[DFT-r2SCAN] Rh in #225, neutral oxygen in an interstitial position (O_{i}), 27-atom cell: DOS near EF (about ±0.4 eV) = 1.285 states/eV per atom
[DFT-PBE] Al10 Ni3 Rh2 in #123, neutral nickel-on-aluminum antisite defect (Ni_{Al}) (next to 6 Al and 4 Ni), 30-atom cell: DOS near EF (about ±0.4 eV) = 0.449 states/eV per atom